## Y₂Ge₃N₄O₃ (space group P4̄2₁m, No. 113), (1 0 0) facet, 3.9 Å thin film
GW (G0W0 from r2SCAN) results
calculated band gap: 4.12 eV

## MgBeSn2As4 (space group I-4), (100) surface, 11.6 Å film
HISS results
calculated band gap: 1.42 eV

## TaPt₂Se₃Te₃ (space group Cm, No. 8)
GGA-PBEsol results
calculated band gap: 0.00 eV

## Mg₄CuZn (space group I422, No. 97), (1 0 0) facet, 13.1 Å thin film
HSE06 hybrid DFT results
calculated band gap: 0.00 eV

## LaRuFeP₂ (space group I4̄m2, No. 119), (1 0 0) facet, 9.8 Å thin film
mTASK results
calculated band gap: 0.00 eV

## 2H-YCuO2 (space group P63/mmc), (11-20) surface, 3.5 Å film
HSE06 hybrid DFT results
calculated band gap: 3.79 eV
expt.: bulk YCuO2 (phase not stated): optical gap 3.5 eV

## GeBi₂Se₄ (space group Cm, No. 8)
HSE06 hybrid DFT results
calculated band gap: 0.49 eV

## Ta3Ni2 (space group I4/mmm), (110) surface, 8.9 Å film
HSE06 hybrid DFT results
calculated band gap: 0.00 eV

## AgP3O8 (space group C2/m), (110) surface, 8.2 Å film
HISS results
calculated band gap: 6.01 eV

## Ti₆CN₂O₃ (space group C2/m, No. 12), (1 0 0) facet, 12.8 Å thin film
HSE12 results
calculated band gap: 0.00 eV

## HfZrPd₄In₂ (space group P6̄m2, No. 187)
r2SCAN meta-GGA results
calculated band gap: 0.00 eV

## PtPd₈Sn₂ (space group Immm, No. 71), (0 0 1) facet, 11.8 Å thin film
r2SCAN+SOC results
calculated band gap: 0.00 eV

## TlNO₂ (space group P3₁21, No. 152), (101̄0) facet, 11.1 Å thin film
HSE06 hybrid DFT results
calculated band gap: 3.26 eV

## Sc6Ru5 (space group Immm)
BEEF-vdW results
calculated band gap: 0.00 eV

## Zr₂IrPtCu₂Al₂ (space group P4̄m2, No. 115)
GGA-PBEsol results
calculated band gap: 0.00 eV

## LiCrSe2, (11-20) film, about 7 Å thick ({110} on the underlying cubic axes), with Na for the outermost Li
EV93 results
calculated band gap: 0.00 eV

## CuAl2-type CuIn₂
GGA-PBEsol results
calculated band gap: 0.00 eV

## ThNiSi (space group I4₁md, No. 109), (1 1 0) facet, 4.3 Å thin film
HSE06 hybrid DFT results
calculated band gap: 0.18 eV

## Sc3Sb2S (space group P-3m1), (11-20) surface, 3.9 Å film
HISS results
calculated band gap: 0.00 eV

## PdAg₂ (space group Pnma, No. 62), (0 0 1) facet, 4.5 Å thin film
HSE06 hybrid DFT results
calculated band gap: 0.00 eV

## Ca₂MnO₄, (010) film, approximately 14 Å thick, indexed in the unit cell of the ordered structure
HSE06 hybrid DFT results
calculated band gap: 2.80 eV

## CaMgF₄, (001) film, ~8 Å thick, indexed on the ordered crystal's axes, outermost F replaced by H
HSE06 hybrid DFT results
calculated band gap: 5.61 eV

## Fe₅WSi₄, (110) film, approximately 8 Å thick, indexed in the unit cell of the ordered structure
HSE06 hybrid DFT results
calculated band gap: 0.00 eV

## MgZn₅O₆ (space group C2/m, No. 12), (1 0 0) facet, 6.4 Å thin film
GGA-PBEsol results
calculated band gap: 0.90 eV

## Cd2CuP2O8 (space group P-1), (001) surface, 6.5 Å film
GGA-PBEsol results
calculated band gap: 0.82 eV

## ordered AgCl₀.₅Br₀.₅ (space group I4̄2d, No. 122)
GGA-PBEsol results
calculated band gap: 0.96 eV

## SrScAgSSe2 (space group Cmcm), (110) surface, 7.7 Å film
HISS results
calculated band gap: 3.04 eV

## ScPd₆Sn₂ (space group P6̄2m, No. 189), (101̄0) facet, 6.5 Å thin film
HSE06 hybrid DFT results
calculated band gap: 0.00 eV

## ScZrZn2, (010) film, about 14 Å thick ({110} on the underlying cubic axes), with Lu for the outermost Sc
optB88-vdW results
calculated band gap: 0.00 eV

## Ca2SnO4 (space group Pbam), (100) surface, 11.5 Å film
r2SCAN+rVV10 results
calculated band gap: 2.12 eV
expt.: bulk Ca2SnO4 (Pbam): band gap 5.05 eV

## MnAg3S4 (space group I-42m), (100) surface, 5.6 Å film
HSE06 hybrid DFT results
calculated band gap: 0.60 eV

## ZrGe (space group Pnma), (110) surface, 3.4 Å film
HISS+SOC results
calculated band gap: 0.00 eV
expt.: bulk ZrGe (Pnma): band gap 0 eV (metallic, no gap)